DFT results

Rb2CrSe2 (Ibam, no. 72) (transition: Néel) was studied in r²SCAN linear response, where its Curie-Weiss temperature by linear response equals -644 K, its magnon bandwidth by linear response equals 79 meV and its magnon speed by linear response equals 38.7 km/s.